Crystal, Functional, Minimum Ta-Ta distance [Å]
bcc Ta Σ3[1-10](77-2)/(1 1 10) ATGB, DFT (r2SCAN), 2.54